{"formula": "orthorhombic AgGa3Mg2", "sg": "Pmm2, #25", "xc": "r2SCAN meta-GGA", "Ag 4d orbital occupancy per atom": 9.8, "barycentre of the filled part of the Ag 4d band referenced to the Fermi energy [eV]": -5.74, "Ga 4s orbital occupancy per atom": 1.3, "barycentre of the filled part of the Ga 4s band referenced to the Fermi energy [eV]": -6.51, "Ga 4p orbital occupancy per atom": 2.7, "barycentre of the filled part of the Ga 4p band referenced to the Fermi energy [eV]": -3.54}
{"formula": "ScFe2Ga", "sg": "Pmma", "xc": "r2SCAN meta-GGA", "Sc 3d orbital occupancy per atom": 1.9, "barycentre of the filled part of the Sc 3d band referenced to the Fermi energy [eV]": -1.94, "Fe 3d orbital occupancy per atom": 6.8, "barycentre of the filled part of the Fe 3d band referenced to the Fermi energy [eV]": -2.47, "Ga 4s orbital occupancy per atom": 1.3, "barycentre of the filled part of the Ga 4s band referenced to the Fermi energy [eV]": -6.82}
{"formula": "rhombohedral AlMg3Pd4Y16", "sg": "R3m, #160", "xc": "r2SCAN meta-GGA", "Y 4d orbital occupancy per atom": 2.1, "barycentre of the filled part of the Y 4d band referenced to the Fermi energy [eV]": -1.28, "Pd 4d orbital occupancy per atom": 9.2, "barycentre of the filled part of the Pd 4d band referenced to the Fermi energy [eV]": -3.75, "Al 3p orbital occupancy per atom": 2.9, "barycentre of the filled part of the Al 3p band referenced to the Fermi energy [eV]": -1.74}
{"formula": "tetragonal GeNb4Zn", "sg": "P4/mcc, #124", "xc": "r2SCAN meta-GGA", "Nb 4d orbital occupancy per atom": 4.3, "barycentre of the filled part of the Nb 4d band referenced to the Fermi energy [eV]": -1.97, "Zn 3d orbital occupancy per atom": 9.9, "barycentre of the filled part of the Zn 3d band referenced to the Fermi energy [eV]": -7.30, "Ge 4s orbital occupancy per atom": 1.2, "barycentre of the filled part of the Ge 4s band referenced to the Fermi energy [eV]": -9.66}
{"formula": "Hf5N2", "sg": "C2/c", "xc": "r2SCAN meta-GGA", "Hf 5d orbital occupancy per atom": 2.8, "barycentre of the filled part of the Hf 5d band referenced to the Fermi energy [eV]": -2.05, "N 2p orbital occupancy per atom": 4.1, "barycentre of the filled part of the N 2p band referenced to the Fermi energy [eV]": -5.12}
{"formula": "triclinic Ni7Pt2Rh", "sg": "P-1, #2", "xc": "r2SCAN meta-GGA", "Ni 3d orbital occupancy per atom": 8.8, "barycentre of the filled part of the Ni 3d band referenced to the Fermi energy [eV]": -2.17, "Rh 4d orbital occupancy per atom": 8.3, "barycentre of the filled part of the Rh 4d band referenced to the Fermi energy [eV]": -3.01, "Pt 5d orbital occupancy per atom": 9.0, "barycentre of the filled part of the Pt 5d band referenced to the Fermi energy [eV]": -4.05}
{"formula": "TlMnCl3", "sg": "Pnma", "xc": "r²SCAN+U", "Tl 6s orbital occupancy per atom": 2.0, "occupied Tl 6s band centre relative to the VBM [eV]": -2.78, "Tl 6p orbital occupancy per atom": 0.7, "Mn 3d orbital occupancy per atom": 5.2, "occupied Mn 3d band centre relative to the VBM [eV]": -2.47, "Cl 3p orbital occupancy per atom": 5.6}
{"formula": "tetragonal Ho5Ni2Sb", "sg": "I4/mcm, #140", "xc": "r2SCAN meta-GGA", "Sb 5p orbital occupancy per atom": 3.8, "barycentre of the filled part of the Sb 5p band referenced to the Fermi energy [eV]": -3.21}
{"formula": "Ba3Yb2O5Cl2", "sg": "I4/mmm", "xc": "r2SCAN meta-GGA", "Ba 5p orbital occupancy per atom": 5.9, "occupied Ba 5p band centre relative to the VBM [eV]": -11.93, "Yb 5d orbital occupancy per atom": 1.3, "occupied Yb 5d band centre relative to the VBM [eV]": -2.77, "Yb 4f orbital occupancy per atom": 13, "occupied Yb 4f band centre relative to the VBM [eV]": -1.36}
{"formula": "tetragonal O9P2SiV", "sg": "P4/ncc, #130", "xc": "r²SCAN+U", "V 3d orbital occupancy per atom": 3.0, "occupied V 3d band centre relative to the VBM [eV]": -3.06, "Si 3p orbital occupancy per atom": 0.9, "occupied Si 3p band centre relative to the VBM [eV]": -8.20, "P 3p orbital occupancy per atom": 1.1, "occupied P 3p band centre relative to the VBM [eV]": -7.26}
{"formula": "orthorhombic Ag2Al4La", "sg": "Cmmm, #65", "xc": "r2SCAN meta-GGA", "Al 3p orbital occupancy per atom": 2.2, "barycentre of the filled part of the Al 3p band referenced to the Fermi energy [eV]": -3.67}
{"formula": "orthorhombic B2V4Zr", "sg": "Cmmm, #65", "xc": "r2SCAN meta-GGA", "Zr 4d orbital occupancy per atom": 3.0, "barycentre of the filled part of the Zr 4d band referenced to the Fermi energy [eV]": -2.52, "V 3d orbital occupancy per atom": 4.0, "barycentre of the filled part of the V 3d band referenced to the Fermi energy [eV]": -1.62, "B 2p orbital occupancy per atom": 2.6, "barycentre of the filled part of the B 2p band referenced to the Fermi energy [eV]": -3.09}
{"formula": "tetragonal B2Mn5VW2", "sg": "P4/mbm, #127", "xc": "r2SCAN meta-GGA", "B 2p orbital occupancy per atom": 2.7, "barycentre of the filled part of the B 2p band referenced to the Fermi energy [eV]": -4.54}
{"formula": "Y2RhPt9", "sg": "P4/mmm", "xc": "r2SCAN meta-GGA", "Y 4d orbital occupancy per atom": 2.2, "barycentre of the filled part of the Y 4d band referenced to the Fermi energy [eV]": -3.55, "Rh 4d orbital occupancy per atom": 8.2, "barycentre of the filled part of the Rh 4d band referenced to the Fermi energy [eV]": -2.63, "Pt 5d orbital occupancy per atom": 9.0, "barycentre of the filled part of the Pt 5d band referenced to the Fermi energy [eV]": -3.23}
{"formula": "rhombohedral GaGeLiO4", "sg": "R-3, #148", "xc": "r2SCAN meta-GGA", "Ga 4s orbital occupancy per atom": 0.5, "occupied Ga 4s band centre relative to the VBM [eV]": -5.24, "Ga 4p orbital occupancy per atom": 0.8, "occupied Ga 4p band centre relative to the VBM [eV]": -3.06, "Ge 4s orbital occupancy per atom": 0.5, "occupied Ge 4s band centre relative to the VBM [eV]": -7.52}
{"formula": "tetragonal BaO12P4Tl2", "sg": "I-4, #82", "xc": "r2SCAN meta-GGA", "P 3p orbital occupancy per atom": 1.2, "occupied P 3p band centre relative to the VBM [eV]": -5.65, "O 2p orbital occupancy per atom": 5.0, "occupied O 2p band centre relative to the VBM [eV]": -2.84}
{"formula": "trigonal IInMgO6", "sg": "P-31c, #163", "xc": "r2SCAN meta-GGA", "In 5s orbital occupancy per atom": 0.5, "occupied In 5s band centre relative to the VBM [eV]": -5.05, "In 5p orbital occupancy per atom": 0.7, "occupied In 5p band centre relative to the VBM [eV]": -3.53, "I 5p orbital occupancy per atom": 1.4, "occupied I 5p band centre relative to the VBM [eV]": -6.04}
{"formula": "Y2CuAgGa2", "sg": "P3m1", "xc": "r2SCAN meta-GGA", "Ga 4s orbital occupancy per atom": 1.2, "barycentre of the filled part of the Ga 4s band referenced to the Fermi energy [eV]": -6.51, "Ga 4p orbital occupancy per atom": 2.6, "barycentre of the filled part of the Ga 4p band referenced to the Fermi energy [eV]": -2.12}
{"formula": "rhombohedral Al2Sr2Zn15", "sg": "R-3m, #166", "xc": "r2SCAN meta-GGA", "Zn 3d orbital occupancy per atom": 10, "barycentre of the filled part of the Zn 3d band referenced to the Fermi energy [eV]": -7.74, "Al 3p orbital occupancy per atom": 3.3, "barycentre of the filled part of the Al 3p band referenced to the Fermi energy [eV]": -3.70}
{"formula": "orthorhombic Ag2CoY5", "sg": "Pbam, #55", "xc": "r2SCAN meta-GGA", "Y 4d orbital occupancy per atom": 2.1, "barycentre of the filled part of the Y 4d band referenced to the Fermi energy [eV]": -1.49, "Co 3d orbital occupancy per atom": 8.0, "barycentre of the filled part of the Co 3d band referenced to the Fermi energy [eV]": -1.76, "Ag 4d orbital occupancy per atom": 9.7, "barycentre of the filled part of the Ag 4d band referenced to the Fermi energy [eV]": -5.34}
{"formula": "tetragonal CrMn2V3", "sg": "P4/mmm, #123", "xc": "r2SCAN meta-GGA", "V 3d orbital occupancy per atom": 3.9, "barycentre of the filled part of the V 3d band referenced to the Fermi energy [eV]": -1.83, "Cr 3d orbital occupancy per atom": 5.2, "barycentre of the filled part of the Cr 3d band referenced to the Fermi energy [eV]": -1.64, "Mn 3d orbital occupancy per atom": 5.9, "barycentre of the filled part of the Mn 3d band referenced to the Fermi energy [eV]": -2.32}
{"formula": "orthorhombic Ag3AlGa2", "sg": "Pmmn, #59", "xc": "r2SCAN meta-GGA", "Al 3p orbital occupancy per atom": 2.2, "barycentre of the filled part of the Al 3p band referenced to the Fermi energy [eV]": -4.26}
{"formula": "Er2Mg3Ru", "sg": "P4/mmm", "xc": "r2SCAN meta-GGA", "Er 5d orbital occupancy per atom": 2.2, "barycentre of the filled part of the Er 5d band referenced to the Fermi energy [eV]": -1.81, "Ru 4d orbital occupancy per atom": 7.4, "barycentre of the filled part of the Ru 4d band referenced to the Fermi energy [eV]": -1.94}
{"formula": "rhombohedral NpRbSeTe", "sg": "R3m, #160", "xc": "r²SCAN+rVV10", "Rb 4p orbital occupancy per atom": 6.0, "occupied Rb 4p band centre relative to the VBM [eV]": -11.95, "Np 6d orbital occupancy per atom": 1.9, "Np 5f orbital occupancy per atom": 4.2, "occupied Np 5f band centre relative to the VBM [eV]": -0.74, "Te 5s orbital occupancy per atom": 1.7}